{"formula": "C5Nb4Ta2", "sg": "No. 12", "xc": "r²SCAN", "enthalpy of formation [eV per atom]": -0.72}